With HISS, we obtain for the Si–C complex (Si_Hf–C_O) in baddeleyite-type hafnia (4-coordinate O site, mean O–Hf bond length 2.20 Å, spin-only moments 1 μB (charge -1) and 0 μB (charge -2)) (remark: one charge is never the lowest (negative U); the host also self-traps holes; such values missed their lab check) a vertical emission energy for recombination of a valence band hole with the defect in charge state -2 of 2.95 eV and a vertical photoionisation energy for hole release from charge state -1 of 5.25 eV.

With HSE06, we obtain for a Fe dopant on a Zr site in monoclinic zirconium dioxide (spin-polarized, total moment 5 μB at charge state +1 and 4 μB at charge state 0) (remark: the spin is unsure; such energies were too low in their lab check) a photon energy of vertical emission on electron capture at charge +1, if radiative of 3.23 eV.

Calculations on As on Al's site in alpha-Al2O3 in R-3c (net spin 1 μB at charge +1 and 0 μB at charge 0) with r2SCAN (remark: one charge is never the lowest (negative U); such energies were too low in their lab check) yield a photon energy of vertical emission on electron capture at charge +1, if radiative of 2.96 eV, a vertical defect-to-conduction-band transition energy, initial charge 0 of 5.81 eV, a vertical emission energy for recombination of a valence band hole with the defect in charge state 0 of 1.34 eV and a vertical photoionisation energy for hole release from charge state +1 of 4.19 eV.

Calculations on an O self-interstitial in HZO in No. 7 (spin-polarized, total moment 1 μB at charge state +1 and 0 μB at charge state 0) with r2SCAN (remark: one charge is never the lowest (negative U); such energies were too low in their lab check) yield a photon energy of vertical emission on electron capture at charge +1, if radiative of 3.29 eV.

Calculations on the O–Pt complex (Oᵢ–Pt_Si) in silicon (spin-polarized, total moment 0 μB at charge state 0 and 1 μB at charge state -1) with HISS (remark: such values missed their lab check) yield a photon energy of vertical emission on electron capture at charge 0, if radiative of 0.21 eV, a vertical defect-to-conduction-band transition energy, initial charge -1 of 0.48 eV, a vertical emission energy for recombination of a valence band hole with the defect in charge state -1 of 0.94 eV and a vertical photoionisation energy for hole release from charge state 0 of 1.21 eV.

Calculations on the vacancy–N complex (V_Si–N_C) in 4H-silicon carbide (at the h site of C and the k site of Si, spin moment 1 μB in charge state -2 and 0 μB in charge state -3) with HSE06 (remark: such energies were too low in their lab check) yield a photon energy of vertical emission on electron capture at charge -2, if radiative of 0.05 eV, a vertical defect-to-conduction-band transition energy, initial charge -3 of 0.82 eV, a vertical emission energy for recombination of a valence band hole with the defect in charge state -3 of 2.32 eV and a vertical photoionisation energy for hole release from charge state -2 of 3.09 eV.

Calculations on Hg on Ge's site in rutile GeO2 in P42/mnm (net spin 0 μB at charge +2 and 1 μB at charge +1) with DD-r2SCAN (remark: such values missed their lab check) yield a photon energy of vertical emission on electron capture at charge +2, if radiative of 3.57 eV and a vertical photoionisation energy for hole release from charge state +2 of 1.43 eV.

Calculations on a Tc dopant on an In site in indium phosphide (spin-polarized, total moment 2 μB at charge state +2 and 1 μB at charge state +1) with DD-r2SCAN (remark: such values missed their lab check) yield a photon energy of vertical emission on electron capture at charge +2, if radiative of 1.24 eV, a vertical defect-to-conduction-band transition energy, initial charge +1 of 1.44 eV and a vertical photoionisation energy for hole release from charge state +2 of 0.24 eV.

Calculations on the vacancy–Sn complex (V_In–Sn_In) in c-indium(III) oxide (6-fold O-coordinated In site (mean distance 2.18 Å) and 6-fold O-coordinated In site (mean distance 2.19 Å), total magnetic moment 2 μB for q = +2 and 1 μB for q = +1) with DD-r2SCAN (remark: such values missed their lab check) yield a photon energy of vertical emission on electron capture at charge +2, if radiative of 1.19 eV and a vertical defect-to-conduction-band transition energy, initial charge +1 of 3.41 eV.

With HISS, we obtain for the Zn–Mg complex (Zn_Ga–Mg_Ga) in gallium nitride (spin-polarized, total moment 1 μB at charge state -1 and 0 μB at charge state -2) (remark: the pair isn't bound at some charges; such values missed their lab check) a photon energy of vertical emission on electron capture at charge -1, if radiative of 1.92 eV, a vertical defect-to-conduction-band transition energy, initial charge -2 of 3.31 eV, a vertical emission energy for recombination of a valence band hole with the defect in charge state -2 of 0.75 eV and a vertical photoionisation energy for hole release from charge state -1 of 2.14 eV.

With DD-r2SCAN, we obtain for a Cu dopant on an Y site in cubic yttria (6-coordinate Y site, mean Y–O bond length 2.28 Å, spin-only moments 1 μB (charge +1) and 2 μB (charge 0), charge +1 in a higher-lying local minimum) (remark: may be a broken-symmetry spin state; the host also self-traps holes; such values missed their lab check) a vertical emission energy for recombination of a valence band hole with the defect in charge state 0 of 0.16 eV and a vertical photoionisation energy for hole release from charge state +1 of 2.47 eV.

Calculations on Mg on Ga's site next to a vacancy of Ga in β-Ga2O3 in C2/m (on the Ga site with 4 O neighbours at a mean 1.84 Å and the Ga site with 6 O neighbours at a mean 2.00 Å, net spin 1 μB at charge +1 and 2 μB at charge 0, in a metastable form at charge +1 and 0) with DD-r2SCAN (remark: the same atoms are lower as another defect; may be a broken-symmetry spin state; one charge is never the lowest (negative U); the pair isn't bound at some charges; the host also self-traps holes; such values missed their lab check) yield a vertical emission energy for recombination of a valence band hole with the defect in charge state 0 of 0.61 eV and a vertical photoionisation energy for hole release from charge state +1 of 3.22 eV.